Computed values

We ran PBE on v(Br)^0 (next to 8 Br and 6 Cs) in Cs6CdZnBr10 (cesium cadmium zinc bromide) (I-42m) (36 atoms per supercell) (remark: doubtful: the moment doesn't fit the electron count, so bands are partly filled on this k-mesh) and found that its total spin magnetic moment of the cell is 0.500 Bohr magnetons and its largest single-site spin moment (m_max) is 0.065 Bohr magnetons.
When v(O)^0 (site 3 of 3) in KLaTi2O6 (potassium lanthanum titanium oxide) (P4/mmm) (40 atoms per supercell) is calculated with LDA (remark: doubtful), the total spin magnetic moment of the cell is 0.499 Bohr magnetons and the largest single-site spin moment (m_max) is 0.048 Bohr magnetons.
When Sb(In)^0 in CuPt-ordered InGaSb2 (R3m) (28 atoms per supercell) is calculated with PBE (remark: doubtful), the total spin magnetic moment of the cell is 0.248 Bohr magnetons and the largest single-site spin moment (m_max) is 0.033 Bohr magnetons.
When a neutral C vacancy in Al2CTe (R3m) (28-atom cell) is calculated with PBEsol (remark: doubtful: the moment doesn't fit the electron count, so bands are partly filled on this k-mesh), the total spin magnetic moment of the cell is 0.659 Bohr magnetons and the largest single-site spin moment (m_max) is 0.032 Bohr magnetons.